| Formula | Functional | Remark | Result |
|---|---|---|---|
| ζ-Fe2N-type W2C (101)/face-centered cubic Au (100), coincidence cell 4 | r2SCAN+rVV10 | - | work of separation 3.36 J/m²; shortest distance across 2.51 Å; contact potential -0.879 eV |
| Im-3m Li(110) on P-6m2 ZrTe(10-10), fit 4 | r2SCAN+rVV10 | - | work of separation 1.23 J/m²; shortest distance across 2.63 Å; contact potential -1.30 eV |
| tetragonal Sn (100)/face-centered cubic Pd (110), coincidence cell 4 | r2SCAN+rVV10 | - | work of separation 3.43 J/m²; shortest distance across 2.56 Å; contact potential -0.733 eV |
| orthorhombic Ba2ZnBi2 (011)/orthorhombic KAuO2 (011) | r2SCAN+rVV10 | - | work of separation 0.898 J/m²; shortest distance across 1.98 Å; interface dipole 0.132 eV |
| W (110) on top of CaF2 (111) (fluorite type) | r2SCAN+rVV10 | this method failed a lab check: a work of adhesion's change between two substrates | work of separation 0.600 J/m²; work of adhesion (at most twice the metal's surface energy) 0.599 J/m²; contact angle 148 degrees |
| face-centered cubic Rh (111)/trigonal AgScSe2 (10-12) | r2SCAN+rVV10 | this method failed a lab check: work of separation | work of separation 2.06 J/m² |
| orthorhombic Nd2S3 (101)/rhombohedral KSmS2 (10-14) | r2SCAN+rVV10 | - | work of separation 0.929 J/m²; shortest distance across 2.69 Å; interface dipole -0.106 eV |
| R-3m RbHoO2(10-14) on Cmcm InBr(111) | r2SCAN+rVV10 | - | work of separation 0.704 J/m²; shortest distance across 2.19 Å; interface dipole -1.75 eV |
| P21 Te2O5(10-1) on R-3c Al2O3(0001) | r2SCAN+rVV10 | - | work of separation 1.37 J/m²; shortest distance across 1.79 Å; interface dipole 0.637 eV |
| orthorhombic CuTe (001)/β-Ta2N (10-10) | r2SCAN+rVV10 | - | work of separation 1.81 J/m²; shortest distance across 2.79 Å; contact potential 0.415 eV |
| trigonal CaI2 (0001)/rhombohedral AgInO2 (01-12) | r2SCAN+rVV10 | - | work of separation 0.284 J/m²; shortest distance across 3.11 Å; interface dipole -0.346 eV |
| Nowotny–Juza LiZnP (110)/cubic TbNiSb (110) | r2SCAN+rVV10 | - | work of separation 1.16 J/m²; shortest distance across 2.29 Å; interface dipole 0.0772 eV |